With HSE06 (relaxed in HSE06), we obtain for O interstitial in amorphous In-Ga-Zn-O (In:Ga:Zn = 2:1:1) (at a site where it rests at charge 0 as a peroxide ion, with O bonded to In at 2.18 Å, Ga at 2.19 Å, In at 2.24 Å, and O bonded to In at 2.11 Å) (remark: a learned potential made the glass; not checked against measurements, and a related check on crystals missed; one site in one model) an effective correlation energy U of -1.38 eV. Calculations on O interstitial in amorphous In-Ga-Zn-O (In:Ga:Zn = 10:1:1) (site geometry at q = 0: peroxide, O(1)–In 2.13, 2.20 Å, O(2)–In 2.14, 2.29, 2.47 Å) with HSE06 (remark: a learned potential made the glass; not checked against measurements, and a related check on crystals missed; a single hole may be bound too weakly; one site in one model) yield an effective correlation energy U of -0.10 eV. With HISS, we obtain for interstitial O in amorphous In-Zn oxide (In:Zn = 1:5) (at a site where it rests at charge 0 as a peroxide ion, with O bonded to In at 2.16 Å, In at 2.21 Å, and O bonded to Zn at 1.97 Å, Zn at 2.00 Å) (remark: a learned potential made the glass; not checked against measurements, and a related check on crystals missed; a single hole may be bound too weakly; one site in one model; a lower form of another sort isn't counted) an effective correlation energy U of -0.62 eV. Calculations on nitrogen incorporated in place of oxygen in the amorphous InGaZnO$_{4}$ network (parent site O, CN = 3: Ga (1.82 Å), In (2.10 Å), In (2.11 Å)) with r2SCAN (remark: a learned potential made the glass; not checked against measurements, and a related check on crystals missed; a single hole may be bound too weakly; one site in one model; in a larger cell the conduction band may take its electrons) yield an effective correlation energy U of 1.41 eV. With HSE06, we obtain for interstitial H near the interface of HfO2/SiO2 on Si(110) (2.3 Å into the amorphous HfO2 from interface 3, the second interface of SiO2 with HfO2, bonded to 1 O at charge +1, bonded to 3 Hf at charge -1) (remark: one site in one model; its depth differs with its charge; this method missed its lab check) an effective correlation energy U (charge 0) of -3.56 eV. Calculations on a Si vacancy near the interface of HfO2/SiO2 on Si0.75Ge0.25(001) strained to Si (7.3 Å into the Si0.75Ge0.25 from interface 1, the upper (001) face of Si0.75Ge0.25 against SiO2, at a site bonded to 2 Ge + 2 Si) with HISS (remark: one site in one model; not converged with the cell's size; the same calculation in HSE06 missed its lab check) yield an effective correlation energy U (charge -1) of 0.35 eV. Calculations on the molecular O$_{2}$ interstitial defect in amorphous GaZnO (Ga/Zn = 5/1) (adjacent to a void, where the charge 0 state is a triplet O$_{2}$ molecule with no metal bound to either O) with HISS (remark: a learned potential made the glass; not checked against measurements, and a related check on crystals missed; one site in one model) yield an effective correlation energy U of 0.50 eV. Calculations on a substitutional nitrogen impurity (N_O) in amorphous In-Ga-Zn-O of composition In:Ga:Zn = 1:4:1 (O site originally coordinated by three Ga at 1.85, 1.90 and 2.13 Å and one Zn at 2.20 Å) with HSE06 (remark: a learned potential made the glass; not checked against measurements, and a related check on crystals missed; a single hole may be bound too weakly; one site in one model; includes a lasting rearrangement of the glass) yield an effective correlation energy U of -0.53 eV. Calculations on an As vacancy near the interface of Al2O3 on cation-terminated In0.5Ga0.5As(001) (7.9 Å into the In0.5Ga0.5As from interface 2, the lower cation-terminated (001) face of In0.5Ga0.5As against Al2O3, at a site bonded to 2 Ga + 2 In) with r2SCAN (remark: one site in one model; includes a wider rearrangement of the stack; the same calculation in HSE06 missed its lab check) yield an effective correlation energy U (charge -1) of 0.40 eV. Calculations on O interstitial near the SiO$_{2}$/Si$_{3}$N$_{4}$ interface (depth of 1.9 Å in amorphous SiO$_{2}$ from interface 1, 2 Si neighbor(s) in charge state +2, 2 Si neighbor(s) in charge state -2) with r2SCAN (remark: one site in one model; includes a wider rearrangement of the stack; the defect moves or rebonds away from this site; not converged with the cell's size; the same calculation in HSE06 missed its lab check) yield an effective correlation energy U (charge +1) of 0.69 eV and an effective correlation energy U (charge 0) of 2.30 eV. Calculations on interstitial H near the interface of amorphous Al2O3 on amorphous InGaZn4O7 (1.2 Å into the amorphous InGaZn4O7 from interface 1, bonded to 1 O at charge +1, bonded to 1 In at charge -1) with r2SCAN (remark: one site in one model; its depth differs with its charge; the same calculation in HSE06 missed its lab check) yield an effective correlation energy U (charge 0) of -3.13 eV. Calculations on interstitial hydrogen near the Si$_{3}$N$_{4}$/Si(001) heterointerface (7.2 Å deep in the Si from interface 1, bonds to 2 Si at charge +1 vs. 1 Si at charge -1) with TASK (remark: one site in one model; the same calculation in HSE06 missed its lab check) yield an effective correlation energy U (charge 0) of -0.19 eV.